First-principles data

Rb2AuBi in #63, temperature: 600, doping: 19 | a constant relaxation time in r2SCAN | thermoelectric power from the band structure alone for 10¹⁹ electrons/cm³ at 600 K -310 μV/K | thermopower at 600 K for 10¹⁹ cm⁻³ hole doping within the constant scattering time approximation 539 μV/K
Cs3Ag3Sb2 in #166, temperature: 600, doping: 19 | a constant relaxation time in PBEsol | thermoelectric power from the band structure alone for 10¹⁹ electrons/cm³ at 600 K -355 μV/K | thermopower at 600 K for 10¹⁹ cm⁻³ hole doping within the constant scattering time approximation 491 μV/K